Simulation summary

## hexagonal InS (P6_3/mmc, no. 194), two-dimensional crystal, 3 layers
PBE+D3(BJ) results
cleavage energy Ecl: 0.3 J/m2

## monoclinic CdNi2Br6 (C2/m, no. 12)
PET-OMat-S (machine-learned potential) results
remark: doubtful: it includes the strain energy of another functional's geometry
E_form: -0.7 eV atom⁻¹